HISS gives F on O's site next to Sn on Si's site in α-quartz SiO2 [P3221] (net spin 1 μB at charge 0 and 0 μB at charge -1, in a metastable form at charge -1) (remark: it has rearranged away from the named sites; this method missed its lab check) an ε(0/−) − Ev of 5.33 eV and an Ec − ε(0/−) of 3.64 eV.